Simulation summary

r2SCAN+U predicts that Co3Mn7O16 in Pm has a calculated density of 5.13 g/cm³.
r2SCAN+rVV10 predicts that AgSrScTe3 in Cmcm has a magnetization M of 0.00 Bohr magnetons per atom.
PBE gives BaHfSiO5 in C2/c a formation enthalpy of -3.13 eV/atom.
r2SCAN gives double perovskite LiLa2IrO6 a calculated Eg^dir of 0.40 eV.
r2SCAN+rVV10 predicts that FrAt in Pm-3m has a calculated density of 6.88 g/cm³.
HSE06 predicts that SiO2 in I-42d has a calculated band gap of 7.42 eV. Experimentally, SiO2 (amorphous, fused silica) has a band gap of 8.9 eV.
r2SCAN gives W8Re3C6 in P-3m1 a calculated density of 17.21 g/cm³, an energy above the lowest-energy combination of other phases of 119 meV/atom, a cohesive energy Ec of 7.78 eV/atom and an electronic DOS g(EF) of 0.35 per eV per atom.
r2SCAN gives Rh3Pd3SbAs2 in P-62m a calculated density of 10.54 g/cm³, an energy above the lowest-energy combination of other phases of 41 meV/atom, a cohesive energy Ec of 4.55 eV/atom and an electronic DOS g(EF) of 0.29 per eV per atom.